Calculated properties

crystal & system & functional & remark & result \\
\hline
a-InGaZnO$_4$ model prepared by cooling at 270 K/ps & O atom (bonded to 1 In and 2 Ga; 2.85 Å from the defect) at interstitial H (charge -1; as a hydroxyl; nearest metals Ga at 2.5 Å, Ga at 2.6 Å, Zn at 2.6 Å, Ga at 2.8 Å and Zn at 2.9 Å) & r2SCAN meta-GGA & such values missed their lab check; a learned potential made the glass; it may ionize in a larger cell; metals trap two of the electrons, and in HSE06 such forms are almost never as stable as charge +1 & ¹⁷O quadrupolar coupling constant C_Q 4.61 MHz; η$_Q$ 0.64 \\
amorphous mixed oxide of indium, gallium and zinc in the atomic proportions 2:1:1 & O atom (bonded to 1 In and 3 Ga; 2.77 Å from the defect) at an O vacancy holding one H (charge +1; as H on metal; the missing O was bonded to 2 Ga and 1 Zn; nearest metals Ga at 1.9 Å, Zn at 1.9 Å, Ga at 2.4 Å, Ga at 2.4 Å and Ga at 3.4 Å) & LAK on r²SCAN geometries & such values missed their lab check; a learned potential made the glass & ¹⁷O quadrupolar coupling constant C_Q 1.98 MHz \\
amorphous In-Ga-Zn oxide (In:Ga:Zn = 1:2:1) & O atom (bonded to 2 In and 1 Ga; 3.60 Å from the defect) at interstitial H (charge -1; as a hydroxyl; nearest metals In at 2.6 Å, Ga at 2.6 Å, In at 2.6 Å, Ga at 2.9 Å and Ga at 3.3 Å) & HSE06 on r²SCAN geometries & such values missed their lab check; a learned potential made the glass; metals trap two of the electrons, and in HSE06 such forms are almost never as stable as charge +1; includes a lasting rearrangement of the glass & ¹⁷O quadrupolar coupling constant C_Q 5.75 MHz \\
amorphous In-Ga-Zn oxide (In:Ga:Zn = 5:1:3) & O atom (bonded to 2 In and 2 Zn; 2.76 Å from the defect) at an O vacancy holding one H (charge +1; as H on metal; the missing O was bonded to 1 Ga and 2 Zn; nearest metals Ga at 1.8 Å, Zn at 2.0 Å, Zn at 2.3 Å, Zn at 2.9 Å and Zn at 3.2 Å) & r2SCAN meta-GGA & such values missed their lab check; a learned potential made the glass; the sign means little, as η is near 1 & ¹⁷O quadrupolar coupling constant C_Q -1.46 MHz; η$_Q$ 0.94 \\